DFT results

Calculations on atomic B on the Ta(110) surface (1.6 B atoms/nm², most stable site) with rev-vdW-DF2 yield a ν_min(B) (lowest of 3 modes, fixed host) of 350 cm^-1, a wavenumber ν̃ of the second highest of three localised boron vibrations in a static lattice of 400 cm^-1 and a B vibrational frequency (highest of three modes, frozen lattice) of 717 cm^-1.
Calculations on subsurface interstitial B under the Pt(111) surface (2.1 B atoms/nm², most stable site up to 2.15 Å deep) with rev-vdW-DF2 yield a ν_min(B) (lowest of 3 modes, fixed host) of 500 cm^-1, a wavenumber ν̃ of the second highest of three localised boron vibrations in a static lattice of 503 cm^-1 and a B vibrational frequency (highest of three modes, frozen lattice) of 579 cm^-1.
With rev-vdW-DF2, we obtain for an interstitial B atom in the subsurface layers of the Co/Si-terminated CoSi(100) slab (B coverage of 1.3 atoms/nm², most favorable site 2.15 to 4.3 Å beneath the surface) (remark: metastable, as a structure with a displaced host atom lies lower) a ν_min(B) (lowest of 3 modes, fixed host) of 596 cm^-1, a wavenumber ν̃ of the second highest of three localised boron vibrations in a static lattice of 656 cm^-1 and a B vibrational frequency (highest of three modes, frozen lattice) of 704 cm^-1.
With rev-vdW-DF2, we obtain for an interstitial B atom in the subsurface layers of the Ni/Si-terminated NiSi(111) slab (axes b < a < c, 1.3 B atoms/nm², most stable site up to 2.15 Å deep) a ν_min(B) (lowest of 3 modes, fixed host) of 303 cm^-1, a wavenumber ν̃ of the second highest of three localised boron vibrations in a static lattice of 499 cm^-1 and a B vibrational frequency (highest of three modes, frozen lattice) of 567 cm^-1.
With rev-vdW-DF2, we obtain for the transition state for diffusion of B into the Ru/Si-terminated CsCl-type RuSi(110) surface (θ_B = 1.4 atoms/nm², between the lowest energy minima in the depth ranges 0–2.15 Å and 2.15–4.3 Å) a lower frequency of the two B modes orthogonal to the reaction coordinate in a rigid host of 623 cm^-1 and a frozen-host vibration frequency of the boron atom for the harder of its two modes transverse to the path of 901 cm^-1.
With rev-vdW-DF2, we obtain for the B in-diffusion saddle point for the mixed Al–Sc termination of Al3Sc(111) (θ_B = 1.1 atoms/nm², between the lowest energy minima in the depth ranges 0–2.15 Å and 2.15–4.3 Å) a lower frequency of the two B modes orthogonal to the reaction coordinate in a rigid host of 500 cm^-1 and a frozen-host vibration frequency of the boron atom for the harder of its two modes transverse to the path of 793 cm^-1.